DFT results

| Formula | Symmetry | System | Theory | Result |
|---|---|---|---|---|
| WC-type hafnium monosulfide | - | - | SCAN | density of states within about 0.4 eV of the Fermi level 0.101 states/eV per atom |
| intermetallic VCu2Pd | I4/mmm, #139 | - | r2SCAN meta-GGA | density of states within about 0.4 eV of the Fermi level 0.666 states/eV per atom; highest zone-centre vibration of the computed cell 272.9 cm⁻¹; energy of mixing from VCu3 and VPd3 in the P4/mmm structure -51.40 meV/atom |
| BaSr3Pt2I2 (barium strontium platinum iodide) | Pm, #6 | - | WC | density of states within about 0.4 eV of the Fermi level 0.430 states/eV per atom |
| intermetallic TiV2Co6Sn3 | Immm, #71 | at 16 GPa | r2SCAN+rVV10 | density of states within about 0.4 eV of the Fermi level 0.408 states/eV per atom; spin polarisation near the Fermi level 97.72 %; largest spin moment on one atom 1.172 μB |
| Sc3HfZr2P6 (scandium hafnium zirconium phosphide) | C2/m, #12 | - | HSE06 hybrid DFT | density of states within about 0.4 eV of the Fermi level 0.302 states/eV per atom; energy of mixing from ScHfP2 and ScZrP2 in the R-3m structure -0.482 meV/atom |
| WMo2AlC2 (tungsten molybdenum aluminum carbide) | P6_3/mmc, #194 | - | DFT-LDA | density of states within about 0.4 eV of the Fermi level 0.662 states/eV per atom |
| Ca3Sr3As4P2 | P-62m | on the lattice of Ba3Sr3As4P2 | DFT-LDA | density of states within about 0.4 eV of the Fermi level 0.152 states/eV per atom |
| Nb3AlC2 (niobium aluminum carbide) | P6_3/mmc, #194 | - | TM | density of states within about 0.4 eV of the Fermi level 0.271 states/eV per atom |
| Zr4V2CN5 | P3m1 | - | r2SCAN meta-GGA | density of states within about 0.4 eV of the Fermi level 0.436 states/eV per atom |
| La2Pt4ZnAg3 | C222 | - | r2SCAN meta-GGA | density of states within about 0.4 eV of the Fermi level 0.369 states/eV per atom; highest zone-centre vibration of the computed cell 181.6 cm⁻¹; energy of mixing from LaPt2Zn2 and LaPt2Ag2 in the I4/mmm structure 5.567 meV/atom |
| Zn2Ge (zinc germanide) | Fm-3m, #225 | - | HSE06 hybrid DFT | density of states within about 0.4 eV of the Fermi level 0.155 states/eV per atom; highest zone-centre vibration of the computed cell 191.2 cm⁻¹ |
| intermetallic Cr2MoRh9 | P-3m1, #164 | - | DFT (PBEsol) | density of states within about 0.4 eV of the Fermi level 0.929 states/eV per atom; spin polarisation near the Fermi level 32.99 %; largest spin moment on one atom 1.965 μB |
| Si3C2Sn | Cm, #8 | - | optPBE-vdW | density of states within about 0.4 eV of the Fermi level 0.081 states/eV per atom |
| BaSrInGaAl2 | Imm2, #44 | - | DFT-LDA | density of states within about 0.4 eV of the Fermi level 0.392 states/eV per atom |
| V4TeSe | Imma, #74 | - | HSEsol | density of states within about 0.4 eV of the Fermi level 0.573 states/eV per atom |
| intermetallic HfZr4Cu | P4/mmm, #123 | - | HSE06 hybrid DFT | density of states within about 0.4 eV of the Fermi level 0.878 states/eV per atom |